Computed values

When Ta4Nb3MoC6 [Pm] is calculated with PBEsol, the density of electronic states g(E) within roughly 0.4 eV on either side of the Fermi level is 0.324 states/eV per atom and the mixing energy relative to Ta2Nb2C3 and Ta2Mo2C3 in the R3m structure is -42.97 meV per atom.
When an Al-for-Si substitution in NbSiC2 [R3m, No. 160] (25% Al) is calculated with PBEsol, the density of electronic states g(E) within roughly 0.4 eV on either side of the Fermi level is 0.354 states/eV per atom.
When a neutral H interstitial defect in Si3C [P3m1, No. 156] (36-atom cell) is calculated with LDA, the density of electronic states g(E) within roughly 0.4 eV on either side of the Fermi level is 0.192 states/eV per atom.
When a neutral Al-on-Ag antisite in AlAg3 [Pm-3m] (32-atom cell) is calculated with PBE, the density of electronic states g(E) within roughly 0.4 eV on either side of the Fermi level is 0.312 states/eV per atom.
We ran PBE on Ti3Ni4 [R-3, No. 148] and found that its density of electronic states g(E) within roughly 0.4 eV on either side of the Fermi level is 0.918 states/eV per atom.
When simple cubic germanium is calculated with LDA, the density of electronic states g(E) within roughly 0.4 eV on either side of the Fermi level is 0.451 states/eV per atom.
When WGeSi [I4mm, No. 107] is calculated with PW91, the density of electronic states g(E) within roughly 0.4 eV on either side of the Fermi level is 0.208 states/eV per atom.
We ran PBEsol on a neutral O interstitial defect in WTi7N8 [P-3m1, No. 164] (32-atom cell) and found that its density of electronic states g(E) within roughly 0.4 eV on either side of the Fermi level is 0.456 states/eV per atom.
When a 2D sheet of TaMoTeSe3 is calculated with r2SCAN (remark: doubtful), the density of electronic states g(E) within roughly 0.4 eV on either side of the Fermi level is 0.445 states/eV per atom.
We ran LDA on TaNSe [P21/c, No. 14] and found that its density of electronic states g(E) within roughly 0.4 eV on either side of the Fermi level is 0.146 states/eV per atom.
We ran r2SCAN+D3(BJ)-ATM on Ta2WMoP4 [Amm2] and found that its density of electronic states g(E) within roughly 0.4 eV on either side of the Fermi level is 0.326 states/eV per atom.
When TiNbCN [P-6m2] is calculated with rev-vdW-DF2, the density of electronic states g(E) within roughly 0.4 eV on either side of the Fermi level is 0.483 states/eV per atom.
When a Fe-for-Rh substitution in CsCl-type rhodium aluminide (1 in 16) is calculated with PW91, the density of electronic states g(E) within roughly 0.4 eV on either side of the Fermi level is 0.263 states/eV per atom.
We ran PBE on a vanadium-for-Mo substitution in TaMoS4 [P-6m2, No. 187] (under -1.2% of biaxial strain in the (0001) plane, 1 in 4) (remark: doubtful) and found that its density of electronic states g(E) within roughly 0.4 eV on either side of the Fermi level is 0.452 states/eV per atom.
We ran PBEsol on a neutral Ge vacancy in ordered PtGe0.25Si0.75 [Pmn21, No. 31] (32-atom cell) and found that its density of electronic states g(E) within roughly 0.4 eV on either side of the Fermi level is 0.239 states/eV per atom.
When hafnium(III) nitride [Immm, No. 71] is calculated with PBE, the density of electronic states g(E) within roughly 0.4 eV on either side of the Fermi level is 0.293 states/eV per atom.
When a Co-for-Mn substitution in C1b MnAuSb (25% Co) is calculated with PBEsol (remark: not the ground state), the density of electronic states g(E) within roughly 0.4 eV on either side of the Fermi level is 0.774 states/eV per atom, the spin polarization near the Fermi level is -61.83 %, the net spin magnetization integrated over the cell is 15.31 μ_B and the largest local spin magnetic moment μ_spin is 4.058 μ_B.
When a Sn-for-Si substitution (site 1 of 2) in tr6-calcium disilicide (1 in 16) is calculated with PBEsol (remark: doubtful), the density of electronic states g(E) within roughly 0.4 eV on either side of the Fermi level is 0.195 states/eV per atom.
When TaSi3C4 [P3m1, No. 156] is calculated with AM05 (remark: doubtful), the density of electronic states g(E) within roughly 0.4 eV on either side of the Fermi level is 0.227 states/eV per atom.
We ran PBEsol on neutral S on the W site in a sheet of ReMoW2S8 (36-atom cell) and found that its density of electronic states g(E) within roughly 0.4 eV on either side of the Fermi level is 0.141 states/eV per atom.
When MAX-phase Ti2CGe is calculated with r2SCAN, the density of electronic states g(E) within roughly 0.4 eV on either side of the Fermi level is 0.406 states/eV per atom.
We ran PBEsol on L12 Ag3Au and found that its density of electronic states g(E) within roughly 0.4 eV on either side of the Fermi level is 0.269 states/eV per atom, its modulus of rigidity (Hill average) is 35.68 GPa, its VRH Young's modulus is 98.23 GPa and its ΔE_mix vs. Fm-3m Au and Fm-3m Ag is -45.74 meV per atom.
We ran LDA on a neutral O interstitial in SnSi2Ge3 [P3m1] (24-atom cell) and found that its density of electronic states g(E) within roughly 0.4 eV on either side of the Fermi level is 0.069 states/eV per atom.
We ran PBEsol on a neutral native N interstitial in TaNb2N3 [P-6m2, No. 187] (24-atom cell) (remark: doubtful) and found that its density of electronic states g(E) within roughly 0.4 eV on either side of the Fermi level is 0.207 states/eV per atom.